harmonic transition-state theory on optB88-vdW//rev-vdW-DF2 predicts that the reaction BHN(C(CH3)(NCH3))(CH3)* → Me-amd* + BH* on Ni(111) (Me-amd: N,N'-dimethylacetamidinate) (remark: the same calculation in rev-vdW-DF2 missed its lab check on barriers) has a base-10 logarithm of the forward reaction rate constant in s⁻¹ at 200 °C of 4.5, a base-10 logarithm of the forward reaction rate constant in s⁻¹ at 300 °C of 6.0, a base-10 logarithm of the forward reaction rate constant in s⁻¹ at 400 °C of 7.1 and a base-10 logarithm of the per-site reverse rate constant in s⁻¹ at 300 °C and unit coverages of 9.6.

transition-state theory on rev-vdW-DF2//r2SCAN+rVV10 gives the reaction HfCp(OMe)3 → C8H13HfO3* + H* (by C-H scission; HfCp(OMe)3 = (cyclopentadienyl)trimethoxohafnium) at a full inhibitor layer of butanethiol (bound by BuSH → C4H9* + S* + ½ H2; 2.7 per nm²) on clean W(110) (1.48 nm² slab cell, gas phase at 10 Pa) (remark: not checked against measurements; assumes that the H is carried off; with estimated vibrations) a log10 of the net turnover frequency in s⁻¹ at 150 °C, neglecting competing reactions of -10.4, a log10 of the net turnover frequency in s⁻¹ at 250 °C, neglecting competing reactions of -9.8 and a log10 of the net turnover frequency in s⁻¹ at 350 °C, neglecting competing reactions of -9.4.

optB88-vdW//rev-vdW-DF2 gives the surface reaction SiClOCH3_ads → CH3O_ads + SiCl_ads on NbSi2(10-12), Si termination (remark: not checked against measurements) a ΔE of reaction with adsorbates at infinite separation of -0.52 eV.

B2GP-PLYP-D3(BJ)//ωB97X-D3(BJ) predicts that the gas-phase DI channel e⁻ + WOBr3 → 2e⁻ + WOBr2⁺ + Br (remark: not checked against measurements) has a reaction threshold energy from thermochemistry at 0 K of 11.68 eV.